DFT results

r2SCAN+U run on BaMo3(BO3)4 (C2, #5) finished: B/G ratio = 2.99, compressional wave velocity = 6.82 km s⁻¹, speed of sound (transverse waves) = 3.28 km s⁻¹, mean sound velocity v_m = 3.69 km s⁻¹, Θ_D = 487 K, minimum lattice contribution to the thermal conductivity = 1.5 W/(m·K)
r²SCAN run on intermetallic FeCuAl2 (P4/mmm, #123) (remark: metallic, and in good metals electrons carry most of the heat) finished: B/G ratio = 1.46, compressional wave velocity = 6.70 km s⁻¹, speed of sound (transverse waves) = 4.01 km s⁻¹, mean sound velocity v_m = 4.44 km s⁻¹, Θ_D = 571 K, minimum lattice contribution to the thermal conductivity = 1.5 W/(m·K)
r²SCAN run on SrCr6Ge6 (Amm2) (remark: metallic, and in good metals electrons carry most of the heat) finished: B/G ratio = 1.15, compressional wave velocity = 5.19 km s⁻¹, speed of sound (transverse waves) = 3.29 km s⁻¹, mean sound velocity v_m = 3.62 km s⁻¹, Θ_D = 423 K, minimum lattice contribution to the thermal conductivity = 1.0 W/(m·K)
r²SCAN run on intermetallic La3Rh2PdIn3 (P-62m, #189) (remark: metallic, and in good metals electrons carry most of the heat) finished: B/G ratio = 3.02, compressional wave velocity = 3.87 km s⁻¹, speed of sound (transverse waves) = 1.86 km s⁻¹, mean sound velocity v_m = 2.09 km s⁻¹, Θ_D = 217 K, minimum lattice contribution to the thermal conductivity = 0.51 W/(m·K)
r²SCAN run on nickel aluminum antimonide (Ni6AlSb) (P4/mmm, #123) (remark: metallic, and in good metals electrons carry most of the heat) finished: B/G ratio = 2.11, compressional wave velocity = 6.00 km s⁻¹, speed of sound (transverse waves) = 3.24 km s⁻¹, mean sound velocity v_m = 3.61 km s⁻¹, Θ_D = 473 K, minimum lattice contribution to the thermal conductivity = 1.3 W/(m·K)
r2SCAN+rVV10 run on C6H4PbS2 (P21/c, #14) finished: B/G ratio = 3.20, compressional wave velocity = 3.50 km s⁻¹, speed of sound (transverse waves) = 1.64 km s⁻¹, mean sound velocity v_m = 1.85 km s⁻¹, Θ_D = 235 K, minimum lattice contribution to the thermal conductivity = 0.69 W/(m·K)
r²SCAN run on intermetallic CaMg3Ga4 (P4/mmm, #123) (remark: metallic, and in good metals electrons carry most of the heat) finished: B/G ratio = 2.55, compressional wave velocity = 4.30 km s⁻¹, speed of sound (transverse waves) = 2.18 km s⁻¹, mean sound velocity v_m = 2.45 km s⁻¹, Θ_D = 269 K, minimum lattice contribution to the thermal conductivity = 0.66 W/(m·K)
r²SCAN run on Cu3Mg2SbO6 (R-3c, #167) finished: B/G ratio = 2.39, compressional wave velocity = 6.17 km s⁻¹, speed of sound (transverse waves) = 3.20 km s⁻¹, mean sound velocity v_m = 3.58 km s⁻¹, Θ_D = 468 K, minimum lattice contribution to the thermal conductivity = 1.3 W/(m·K)
r²SCAN run on Na2SeO4 (Fddd, #70) finished: B/G ratio = 1.91, compressional wave velocity = 4.76 km s⁻¹, speed of sound (transverse waves) = 2.64 km s⁻¹, mean sound velocity v_m = 2.94 km s⁻¹, Θ_D = 366 K, minimum lattice contribution to the thermal conductivity = 0.97 W/(m·K)
r²SCAN run on Ti6AlAs2 (P-62m) (remark: metallic, and in good metals electrons carry most of the heat) finished: B/G ratio = 1.89, compressional wave velocity = 6.61 km s⁻¹, speed of sound (transverse waves) = 3.68 km s⁻¹, mean sound velocity v_m = 4.10 km s⁻¹, Θ_D = 481 K, minimum lattice contribution to the thermal conductivity = 1.2 W/(m·K)
r²SCAN run on intermetallic LaZnAl (Pnma, #62) (remark: metallic, and in good metals electrons carry most of the heat) finished: B/G ratio = 1.33, compressional wave velocity = 4.45 km s⁻¹, speed of sound (transverse waves) = 2.73 km s⁻¹, mean sound velocity v_m = 3.01 km s⁻¹, Θ_D = 315 K, minimum lattice contribution to the thermal conductivity = 0.68 W/(m·K)
r²SCAN run on lanthanum silver copper fluoride (LaAg2CuF8) (P-1, #2) (remark: metallic, and in good metals electrons carry most of the heat) finished: B/G ratio = 3.42, compressional wave velocity = 4.19 km s⁻¹, speed of sound (transverse waves) = 1.92 km s⁻¹, mean sound velocity v_m = 2.16 km s⁻¹, Θ_D = 264 K, minimum lattice contribution to the thermal conductivity = 0.75 W/(m·K)
r²SCAN run on Ta4NiGe (I422) (remark: metallic, and in good metals electrons carry most of the heat) finished: B/G ratio = 1.83, compressional wave velocity = 5.16 km s⁻¹, speed of sound (transverse waves) = 2.90 km s⁻¹, mean sound velocity v_m = 3.23 km s⁻¹, Θ_D = 380 K, minimum lattice contribution to the thermal conductivity = 0.96 W/(m·K)
r²SCAN run on ordered Mg0.75Cd0.25 (P63/mmc, #194) (remark: metallic, and in good metals electrons carry most of the heat) finished: B/G ratio = 1.78, compressional wave velocity = 4.71 km s⁻¹, speed of sound (transverse waves) = 2.67 km s⁻¹, mean sound velocity v_m = 2.97 km s⁻¹, Θ_D = 319 K, minimum lattice contribution to the thermal conductivity = 0.73 W/(m·K); vs measured: Debye temperature = 290 K (calorimetric, low-temperature limit)
r2SCAN+rVV10 run on lanthanum bismuth sulfide (La3BiS2) (P-3m1, #164) (remark: metallic, and in good metals electrons carry most of the heat) finished: B/G ratio = 1.87, compressional wave velocity = 4.33 km s⁻¹, speed of sound (transverse waves) = 2.42 km s⁻¹, mean sound velocity v_m = 2.69 km s⁻¹, Θ_D = 262 K, minimum lattice contribution to the thermal conductivity = 0.55 W/(m·K)
r²SCAN run on matlockite-type BaClF finished: B/G ratio = 2.25, compressional wave velocity = 4.05 km s⁻¹, speed of sound (transverse waves) = 2.14 km s⁻¹, mean sound velocity v_m = 2.39 km s⁻¹, Θ_D = 249 K, minimum lattice contribution to the thermal conductivity = 0.57 W/(m·K)